Calculated properties

rSCAN run on BiSc3Se3Te3, two-dimensional crystal finished: hole effective mass (harmonic mean over directions) = 0.406 m0